DFT results

[DFT (LDA)] 2H-AlN, C substitutional on N, dopant: C, 6.25%: total spin magnetic moment of the cell = 1 Bohr magnetons, largest local spin magnetic moment μ_spin = 0.329 Bohr magnetons
[hybrid DFT (HSE06)] Cd3SeTe2 (space group Cm), Sb substitutional on Se, site fraction 1/5 (remark: doubtful): total spin magnetic moment of the cell = 1 Bohr magnetons
[DFT (r2SCAN)] Ni2RbCsCl6 (space group P-6m2), neutral Cl vacancy defect (site 2 of 2), supercell of 30 atoms: total spin magnetic moment of the cell = 11 Bohr magnetons, largest local spin magnetic moment μ_spin = 1.602 Bohr magnetons
[PBE+D3(BJ)] WSe2 (space group P63/mmc), neutral W vacancy defect, -1.2% biaxial strain in the (0001) plane, 24-atom supercell (remark: doubtful: the moment doesn't fit the electron count, so bands are partly filled on this k-mesh): total spin magnetic moment of the cell = 0.745 Bohr magnetons, largest local spin magnetic moment μ_spin = 0.057 Bohr magnetons